With r2SCAN+rVV10, we obtain for a free-standing (201) film of 8 cation layers cut from antipolar orthorhombic (Pbca) Hf0.5Zr0.5O2 (indexed on a 10.0 × 5.2 × 5.1 Å cell, Hf and Zr in alternate planes, bare) (remark: not checked against measurements) an average surface M–O_2c bond length of 2.05 angstrom, a mean Bader charge qB of μ_2-O at the surface of -1.32 e, an average surface M–O_3c bond length of 2.13 angstrom and a mean Bader charge qB of μ_3-O at the surface of -1.31 e.